Simulation summary

When SrPdIn6 (P4/mmm) is calculated with r2SCAN+rVV10, the V/N is 26 Å3/atom.
When orthorhombic YPdAl is calculated with r²SCAN, the V/N is 20 Å3/atom.
When AsTeSe3 (P21/m, monoclinic) is calculated with r2SCAN+rVV10, the V/N is 26 Å3/atom.
When Ru5CuAl6 (P-3m1, trigonal) is calculated with r²SCAN, the V/N is 13 Å3/atom.